We ran r2SCAN+rVV10 on Al2 Co1 S4 (P2_1/m) and found that its magnetic moment is 0.00 Bohr magnetons per atom.
When In1 Sb2 Sc1 (C222_1) is calculated with r2SCAN+rVV10, the magnetic moment is 0.00 Bohr magnetons per atom.